First-principles data

carbon (C) (space group Fd$\bar{3}$m), Be$_\text{C}$–Be$_\text{C}$, charge 0, spin 1, about C3v symmetry, nucleus: Be with 3 C at 1.77 Å and 1 Be at 1.86 Å, part of the defect, 1.77 Å from the atom with the most spin by HSE06 → isotropic hyperfine coupling constant for ⁹Be 7.96 MHz, ⁹Be anisotropic hyperfine parameter b (A∥ = a + 2b) 1.14 MHz, ⁹Be quadrupole coupling constant 0.41 MHz, quadrupolar asymmetry parameter η$_Q$ 0.00, Voronoi spin population of the atom 0.143 electrons, s contribution to the site's PAW-sphere spin magnetisation -0.009 electrons